Compound, Symmetry, Case, Theory, Smallest-magnitude principal value of the ¹⁷O hyperfine tensor [MHz], Principal component of A(¹⁷O) with the second-largest magnitude [MHz], ¹⁷O principal hyperfine coupling constant (largest in magnitude) [MHz], A_iso^core(¹⁷O) [MHz]
monoclinic HfO2, P21/c, "Al on Hf's site next to Nb on Hf's site, charge -1, spin 1/2, about C1 symmetry, nucleus: O with 1 Al at 2.10 Å, 2 Hf at 2.15 to 2.35 Å and 1 Nb at 2.24 Å, 2.24 Å from the atom with the most spin", HSE06, 2.30, 4.28, -5.97, 0.76